Computed values

Crystal & Functional & Remark & Result \\
\hline
P3121 GaAsO4(01-12) on P3121 GeO2(10-11) & r2SCAN+rVV10 with HSE06 band edges & - & valence band discontinuity ΔEv (positive if higher in GaAsO₄) 0.09 eV; conduction band discontinuity ΔEc (positive if higher in GaAsO₄) -0.03 eV \\
Ca₃PN(110) (Pm3̄m)/HgCdTe₂(100) (P4̄m2) [zincblende (110)] & r2SCAN+rVV10 with HSE06 band edges & - & valence band discontinuity ΔEv (positive if higher in Ca₃PN) 0.86 eV; conduction band discontinuity ΔEc (positive if higher in Ca₃PN) 2.05 eV \\
Amm2 BaTiO3(100) on I4/mmm Ca4As2O(001) & r2SCAN+rVV10 with HSE06 band edges & - & valence band discontinuity ΔEv (positive if higher in BaTiO₃) -3.35 eV; conduction band discontinuity ΔEc (positive if higher in BaTiO₃) -1.69 eV \\
P42/nmc HfO2(001) on P-1 Ca2V2O7(101) & r2SCAN+rVV10 with HSE06 band edges & - & valence band discontinuity ΔEv (positive if higher in HfO₂) 0.21 eV; conduction band discontinuity ΔEc (positive if higher in HfO₂) 2.01 eV \\
NdSF(001) (P4/nmm)/SnO(001) (P4/nmm) & r2SCAN+rVV10 with HSE06 band edges & 4f levels left out & valence band discontinuity ΔEv (positive if higher in NdSF) -1.73 eV; conduction band discontinuity ΔEc (positive if higher in NdSF) 0.08 eV \\
InGaSb₂(100) (P4̄m2) [zincblende (110)]/GaN(110) (F4̄3m) & r2SCAN+rVV10 with HSE06 band edges & - & valence band discontinuity ΔEv (positive if higher in InGaSb₂) 2.20 eV; conduction band discontinuity ΔEc (positive if higher in InGaSb₂) -0.69 eV \\
CuI(100) (F4̄3m)/CdSnAs₂(100) (I4̄2d), coincidence cell 2 & HSE06 & not checked against measurements & valence band discontinuity ΔEv (positive if higher in CuI) -0.58 eV; conduction band discontinuity ΔEc (positive if higher in CuI) 1.78 eV \\
Al₂O₃(100) (C2/m)/InPS₄(100) (I4̄) & r2SCAN+rVV10 with HSE06 band edges & - & valence band discontinuity ΔEv (positive if higher in Al₂O₃) -0.04 eV; conduction band discontinuity ΔEc (positive if higher in Al₂O₃) 3.13 eV \\